Computed values

Formula  Space group  Case  Method  Bond length P-N (the shortest at the defect) [Å]
β-Si3N4  P63/m  P on Si's site next to P on Si's site, charge 0, Cs symmetry  PBEsol at r2SCAN's lattice  1.550